r2SCAN+rVV10 run on Cu3Si (tricopper silicide) (space group Pm-3m, no. 221) finished: volume = 12 Å³/atom
GGA-PBEsol run on ordered Ti3ZnAl0.5In1.5 (space group I4mm, no. 107) finished: energy of formation = -0.2 eV/atom